Computed values

* ScGaO3 [R32], R32 ordering, 75% unlike pairs: PBEsol energy relative to the ordered R3c structure 13.06 meV atom⁻¹
* AgNbS3 [R-3], R3 ordering, 38% unlike pairs: PBE (remark: doubtful: it includes the strain energy of another functional's geometry) energy relative to the ordered R3c structure -37.08 meV atom⁻¹
* GaAlO3 [R32], R32 ordering, 88% unlike pairs: MACE-MPA-0 (machine-learned potential) energy relative to the ordered R3c structure 7.245 meV atom⁻¹